3C-SiC, vacancy–N complex (VC–NC), 3C structure, net charge -1, Cs-symmetric geometry by RPBE at r2SCAN's lattice → mean distance from N to 3 Si neighbours (for the defect's N) 1.807 Å